Computed values

beta-Ca2SiO4 (space group P21/c), (001) surface, ending in CaO over O by r2SCAN -> Δz of surface O (positive away from the slab center) -0.25 angstrom, Δz of surface Ca (positive away from the slab center) -0.22 angstrom